Simulation summary

| compound | symmetry | case | method | remark | result |
|---|---|---|---|---|---|
| interstitial N near the interface of SiO2 on Si3N4 | - | 1.1 Å into the amorphous SiO2 from interface 2, bonded to 1 N + 1 Si at charge +1, bonded to 3 Si at charge -3 | HSE06 | one site in one model; its depth differs with its charge | spin-only total magnetic moment of the supercell, charge state +1 0.00 Bohr magnetons; minimum bond length at the N atom (N–N bond), charge state +1 1.227 Å; IAO-based partial atomic charge on N at total charge +1 -0.34 e |
| surface reaction SiH2I2* → SiHI2* + H* on silicon-terminated tetragonal MoSi2(112) precovered with 2.4 (CH3)3CN/nm² | - | supercell area of 1.65 nm² | optB88-vdW//rev-vdW-DF2 | the same calculation in rev-vdW-DF2 missed its lab check on clean surfaces' barriers; the barrier may be too low, as DFT didn't follow the whole path | reaction barrier measured from the adsorbed reactant 0.54 eV; Ea of the reverse step, with the products adsorbed apart as the reference 1.56 eV; transition-state energy relative to the gas-phase reactant -0.03 eV |
| cubic cobalt disilicide | Fm-3m, No. 225 | suspended (110)-oriented film, 1.13 nm in thickness,, slab of 6 atomic layers, ordered N adlayer (5 atoms/nm²) on the top surface | PBEsol on rescaled r2SCAN geometries | - | density of states at the Fermi energy per conductor atom 0.456 states/(eV atom) |
| a shorted capacitor of wurtzite Ga0.67Sc0.33N (0001) between Au(111) electrodes | - | 8 cation planes thick, ordered alloy with zigzag chains of the rarer cation, fcc Au strained to fit the film, abrupt single-domain model | LDA on r2SCAN+rVV10 geometries | the same calculation in HSE06 missed its lab check | electron barrier height for polarization directed away from the interface 2.07 eV; electron Schottky barrier height with polarization pointing toward the interface 1.57 eV; EF − EV at the interface that the polarisation points away from 0.99 eV; Φp (P pointing toward the interface) 1.49 eV |
| a regular Hf atom (as a self-trapping site) near the interface of amorphous HfO2 on amorphous In3GaZn2O8 | - | 2.4 Å into the amorphous HfO2 from interface 1, at a site bonded to 6 O | HSE06 | one site in one model; the glass itself may hold the carrier; includes a wider rearrangement of the stack; involves a charge at which the stack's own anions bond to each other; not converged with the cell's size; this method missed its lab check | defect level (+2/0) above EV of a-In3GaZn2O8 0.46 eV; CTL (+2/0) depth below the a-In3GaZn2O8 CBM 1.80 eV; defect level (+2/0) above EV of a-HfO2 0.90 eV; CTL (+2/0) depth below the a-HfO2 CBM 4.65 eV |
| InGaZnO4 glass | - | reaction Ga-O + NH3 → Ga-NH2 + H-O of one molecule with one Ga-O bond, transition state (‡), representative 1.84 Å Ga–O bond, Ga with 4 O, departing O with 2 Ga and 1 Zn at 111° and 113° to the bond | r2SCAN+rVV10 | a learned potential made the glass; other bonds change too; the attacked bond doesn't fully break | imaginary frequency ν‡ with the rest of the glass network frozen 299 1/cm; Ga–O distance for the scissile bond (attacked to departing atom) 1.91 Å; d(Ga–N) between the attacked atom and the N from the molecule 2.48 Å; r(N_mol···H_transferred) 1.39 Å; distance between the leaving-group oxygen and the transferring hydrogen 1.08 Å |
| ordered Hf0.5Zr0.5O2 | P2_1, No. 4 | Pd_i, ordered alloy | DD-RSH-CAM | a lower state may be missing; this method missed its lab check on levels | emission FWHM at room temperature for electron capture in charge state +2 0.81 eV |
| Ge(001)-(2×1) with all other surface sites capped by H | - | reaction SiCl3* + H* → SiCl2* + HCl(g) (elimination from an adsorbed fragment; the group's Cl leaves with the other site's H, and its Si atom bonds to that site) at neighbouring atoms of two dimers in one row (Ge-SiCl3 and Ge-H), 2.56 nm² supercell | r2SCAN+rVV10 | - | zero-point energy correction to the activation energy -0.11 eV; ΔE_ZPE of the reaction, with the products at infinite separation -0.06 eV |
| CH3C(C)CH2 adsorbed on Al-terminated D023-ZrAl3(110) | - | - | rev-vdW-DF2 | - | net Bader charge of the adsorbate -2.20 e; adsorbate-induced work function change, one adsorbate per 1.47 nm² -0.14 eV; highest harmonic vibrational frequency of the adsorbate 3005 1/cm |
| Al(CH3)2Cl* + NiCl2* → Al(CH3)2Cl2* + NiCl* on NiAl(110) (Al/Ni termination) | - | - | r2SCAN+rVV10//rev-vdW-DF2 | this method puts whole depositions too far uphill | reaction energy E_rxn, non-interacting separate adsorbates 0.32 eV |
| amorphous InGaZnO_x (In/Ga/Zn molar ratio 4/1/1) | - | O atom (bonded to 3 In and 1 Ga; 3.92 Å from the defect) at an O vacancy (charge +2; the missing O was bonded to 2 In and 1 Zn; nearest metals Zn at 1.9 Å, In at 1.9 Å, In at 2.3 Å, In at 3.1 Å and In at 3.2 Å) | r²SCAN | such values missed their lab check; a learned potential made the glass | ¹⁷O quadrupole coupling C_Q (eQV_zz/h) 1.70 MHz; quadrupolar asymmetry parameter ηQ 0.28 |
| c-silicon | - | (Sn_Si–S_Si) defect complex, global-minimum configuration found for each charge state | HSE06 | - | lowest eigenvalue of the elastic dipole tensor in charge state +2, with the Fermi level at the VBM (positive for lattice expansion) 6.7 eV; intermediate principal value of the elastic dipole tensor (positive = expansive) for charge state +2, Fermi level at the VBM 7.0 eV; highest elastic dipole principal value for the defect with charge +2, Fermi level at the top of the valence band (expansion positive) 7.0 eV |
| niobium at the Σ13 (31-40)[0001] symmetric tilt boundary of hexagonal close-packed Ru | - | 0.83 nm² per solute atom | r²SCAN | this method missed its lab check | segregation energy at the most stable site, relative to a substitutional site in bulk Ru (negative = favorable segregation) -1.01 eV |
| hexagonal niobium diboride | P6/mmm, No. 191 | yttrium diffusion by exchange with a vacancy, substituting for Nb, as a complex with a vacant Nb site | RPBE on r2SCAN geometries | not checked against measurements | solute–vacancy binding energy (positive = attractive) 0.03 eV |
| OH-containing amorphous SiO2 (OH/Si molar ratio 1/6, cell composition Si36O75H6) | - | reaction Si-OH + H2S → Si-SH + H2O of one molecule with one Si-OH bond, at one 1.61 Å bond picked as typical, with the attacked Si bonded to 4 O, and the leaving O to 1 H and 1 Si at an angle of 120° to the bond, in the product | r2SCAN+rVV10 | the glass is a bond-switching model | d(Si–S) between the attacked atom and the S from the molecule 2.09 Å |
| amorphous GaZnO_x (Ga/Zn = 1/5) | - | Ga atom (neighbours O at 1.81, 1.82, 1.86 and 1.88 Å; nearest metal Zn at 2.87 Å; 4.73 Å from the defect) at an O vacancy holding one H (charge 0; as H on metal; the missing O was bonded to 1 Ga and 2 Zn; nearest metals Ga at 1.8 Å, Zn at 1.9 Å, Zn at 1.9 Å, Zn at 3.2 Å and Zn at 3.3 Å) | LAK on r2SCAN geometries | a learned potential made the glass; it may ionize in a larger cell; this form is never the stable one in HSE06 | s-like net spin within the atom's PAW radius 0.002 electrons; α minus β p-electron population in the atom's PAW sphere 0.001 electrons; d contribution to the atomic spin moment inside the PAW sphere 0.001 electrons |